lanthanum and niobium co-doped tetragonal-phase ZrO₂ (P42/nmc), at 6.25% and 6.25% of cation sites, respectively (clamped to the polar phase's (001) plane at -2% biaxial strain, in its own lowest orientation, one quasi-random Zr28La2Nb2O64 cell) was studied in HSE06 on r2SCAN+rVV10 geometries (remark: the same calculation in r2SCAN+rVV10 missed its lab check), where its energy relative to the polar Pca21 film equals -8.4 meV per formula unit.
polar o-ZrO₂ with 12.5% of the cations replaced by Ti (clamped to the polar phase's (111) plane at 0% biaxial strain, in its own lowest orientation, one quasi-random Zr28Ti4O64 cell) was studied in GGA-PBEsol (remark: not checked against measurements), where its energy relative to the polar Pca21 film equals 0.0 meV per formula unit.
Within r2SCAN+rVV10, polar orthorhombic (Pca21) Hf0.5Zr0.5O2 with Ba on 6.25% of the cation sites and compensating vacancies on 3.12% of the O sites (clamped to the polar phase's (111) plane at +2% biaxial strain, in its own lowest orientation, one quasi-random Hf15Zr15Ba2O62 cell) (remark: not checked against measurements; the polar phase is strongly distorted; the best-oriented polar phase is strongly distorted) is found to have an energy relative to the polar Pca21 film of 0.0 meV per formula unit.
Within GGA-PBEsol, Ce-substituted Pbca HfO₂ (antipolar orthorhombic), Ce/(all cations) = 6.25% (clamped to the polar phase's (001) plane at +3% biaxial strain, in its own lowest orientation, one quasi-random Hf30Ce2O64 cell) (remark: not checked against measurements) is found to have an energy relative to the polar Pca21 film of -20.4 meV per formula unit.